First-principles data

With r²SCAN, we obtain for Ca1 Se4 Sn1 Tl2 (space group I-42m, No. 121) an average volume per atom of 30 Å³ per atom. Calculations on Al1 Co4 Ga5 Ir2 (space group I4/mmm, No. 139) with HSE (remark: doubtful) yield an E_mix (ref. IrCo2Al3 and IrCo2Ga3, both P4/mmm) of 12.67 meV/atom. With GGA-PBEsol, we obtain for Ca1 Mg1 S3 Sr1 (space group C2/c, No. 15) a lowest zone-center optical phonon frequency (negative if imaginary) of -29.40 cm-1, a mean electronic dielectric constant ε_∞ of 5.292 and a static refractive index n(0) averaged over directions of 2.300. Calculations on C3 Ta1 Ti2 (space group Immm, No. 71) with HISS yield an average volume per atom of 10 Å³ per atom. With LDA (VWN), we obtain for Hf2 In1 Nb2 (space group I4/mmm, No. 139) a theoretical E_gap of 0.0 eV. Calculations on Al1 As1 Ga3 Sb3 (space group Pm, No. 6) with r²SCAN yield an average distance from Ga to its 4 nearest neighbors of 2.610 Å. Calculations on Hf3FeRh2 (space group P4/mmm) with HSE (remark: doubtful: the cell isn't fully relaxed) yield an average volume per atom of 17 Å³ per atom. With r²SCAN, we obtain for Ge1 Hf1 La1 (space group P4/nmm, No. 129) (remark: doubtful: two programs disagree under PBEsol) a ρλ along the c-axis of 39.47 10⁻¹⁶ Ω m².